According to DFT (PBEsol), the (100) surface plane of β-diantimony tetroxide (slab thickness = 8.7 Å) has a WF of 6.9 eV.
According to DFT-LDA, the (110) surface plane of half-Heusler niobium iron antimonide (slab thickness = 10.5 Å) (remark: doubtful) has a WF of 4.4 eV.
At the DFT (PBEsol) level, the (100) surface plane of SnSrP (space group P4/nmm) (slab thickness = 4.3 Å) shows a WF of 3.4 eV.
At the SCAN level, a (101) film of TiH2 (about 8 Å thick, with Cl for the outermost H) shows a WF of 3.8 eV.
According to DFT-LDA, the (100) surface of NbMoAs2 (space group Imm2) (5.0 Å film) has a WF of 4.7 eV.
According to r2SCAN+SOC, the (100) surface of W3Ge2Si4 (space group C2/m) (11.9 Å film) has a WF of 4.7 eV.
According to DFT (PBEsol), the (001) surface plane of FeB-type hafnium monosilicide (slab thickness = 5.2 Å) has a WF of 4.2 eV.
According to r2SCAN meta-GGA, the (10-10) surface plane of hexagonal Pd2Ge (slab thickness = 17.4 Å) has a WF of 4.7 eV.
At the DFT-LDA level, the (110) surface plane of Ni2CoMn (space group Pmmm) (slab thickness = 3.9 Å) (remark: not the ground state) shows a WF of 5.3 eV.
According to DFT (PBEsol), a thin (111)-oriented layer of Ru (ruthenium) (roughly 11 Å in thickness, outermost Ru sites occupied by Co) has a WF of 4.9 eV.
According to PW91, the (100) surface plane of Al2NiTa (space group I-4m2) (slab thickness = 3.8 Å) has a WF of 4.1 eV.
According to DFT-LDA, the (11-20) surface plane of Al3CuPt (space group P3m1) (slab thickness = 8.5 Å) has a WF of 4.7 eV.